Calculations on the (100) surface of Ga<sub>2</sub>In<sub>3</sub>P<sub>5</sub> [C2, monoclinic] (18.0 Å thick film) with PBEsol yield a calculated E<sub>g</sub>^dir of 1.122 eV.
Calculations on Be<sub>4</sub>O<sub>7</sub>Se [R3, rhombohedral] with MACE-MPA-0 (machine-learned potential) yield a highest Γ-point phonon frequency of the simulation cell of 795.8 cm^-1.
With MS-B86bl, we obtain for the (100) surface of CaNiRhSi<sub>2</sub> [I-4m2, tetragonal] (5.9 Å thick film) a WF of 3.88 eV.
With PBEsol, we obtain for Ge<sub>3</sub>Mo<sub>4</sub>V [I4/mcm, tetragonal] a minimum optical phonon frequency ω<sub>min</sub> at the Γ point (imaginary modes negative) of 109.3 cm^-1.
Calculations on the neutral silver vacancy (site 1 of 2) in Ag<sub>2</sub>CdGeTe<sub>4</sub> [I-4, tetragonal] (32-atom host supercell) with HSE06 yield a calculated largest E<sub>g</sub> near the Fermi energy of 0.908 eV and a calculated energy of the lowest unoccupied state relative to the highest occupied state of 0.000 eV.
With r2SCAN, we obtain for the (110) surface of RhSn4 [Ccce] (11.1 Å film) an average nearest-neighbour interatomic distance of 2.681 angstrom, a separation of the film's two opposite outermost atomic planes of 10.08 angstrom and a minimum nearest-neighbour distance of 2.656 angstrom.
With r2SCAN+SOC, we obtain for titanium substituting for scandium in As<sub>5</sub>ScY<sub>4</sub> [I4/m, tetragonal] (1 of 4 replaced) a DOS within ~0.4 eV of E<sub>F</sub> of 0.155 states/eV per atom.
Calculations on the (110) surface of MoRu3Al2 [P4/mmm] (4.2 Å film) with HSEsol yield a WF of 4.89 eV.